DFT results

Formula	Symmetry	Case	Theory	Result
3R-NbS2	R3m	+1.5% shear strain between [11-20] and [1-100]	HSE06+D3(BJ)	average DOS within approximately ±0.2 eV of the Fermi level 0.698 states/eV per atom; Fermi-surface average of vF 3.000 10⁵ m/s; strain energy 0.855 meV/atom; τ_shear 1.038 GPa
WCu₅Al₄ intermetallic	P4/mmm	fixed WRu₅Al₄ cell	OFR2	average DOS within approximately ±0.2 eV of the Fermi level 0.303 states/eV per atom